Calculated properties

When MgCl2 (R-3m) at ambient pressure is measured, the band gap is 9.2 eV. Within HSE06@PBE, α-MgCl2 (at 2 GPa) is found to have a calculated VBM–CBM gap of 7.03 eV.
Within DFT-PBE, GaP in P63mc (with the lattice vectors of InP) is found to have a lowest Γ-point phonon frequency excluding acoustic modes (imaginary reported as negative) of 81.10 cm⁻¹.
ordered Ga0.5Al0.5N in P3m1 (P3m1 atomic arrangement with 50% mixed pairs) was studied in HSE06@PBE, where its calculated VBM–CBM gap equals 3.99 eV.
NaLiMn2S4 in Pm (-1.5% biaxial strain in the (001) plane) was studied in DFT-PBE, where its mean atomic volume equals 21.5 Å^3/atom.
BiGaSe2Te in Cm was studied in rev-vdW-DF2, where its E_f equals -0.34 eV/atom.
Within PET-OMAD-S (machine-learned potential), Hg3Li in P63/mmc is found to have a mean atomic volume of 20.0 Å^3/atom.
ZnSnPAs in P3m1 was studied in MACE-MPA-0 (machine-learned potential), where its elastic tensor component C44 equals 13.70 GPa.
GeHfN2 in R-3m was studied in DFT-PBE (remark: doubtful: the gap is so narrow that the bands may be inverted), where its direction-averaged hole mass mh (harmonic mean) equals 0.248 m0.
ReSTe in R3m (+2% biaxial strain in the (0001) plane, other dimensions held) was studied in PBE+D3(BJ), where its D(E) averaged from about 0.2 eV below to about 0.2 eV above EF equals 0.789 states/eV per atom, its mean magnitude of the group velocity on the Fermi surface equals 2.990 10⁵ m/s, its elastic strain energy equals 7.582 meV atom⁻¹ and its average in-plane stress (σxx + σyy)/2 (tensile > 0) equals 2.946 GPa.
Within DFT (LDA), ordered InP0.25As0.75 in Amm2 is found to have a calculated density of 5.593 g cm⁻³ and an average distance from each atom to its closest neighbor of 2.564 angstrom.
Ni7Al2Ge2 in P-6m2 (-0.75% biaxial strain in the (0001) plane) was studied in DFT-PBE, where its D(E) averaged from about 0.4 eV below to about 0.4 eV above EF equals 0.511 states/eV per atom.
Pb2SnTiO6 in P4mm was studied in DFT-PBEsol (remark: doubtful), where its electron effective mass equals 0.77 m0.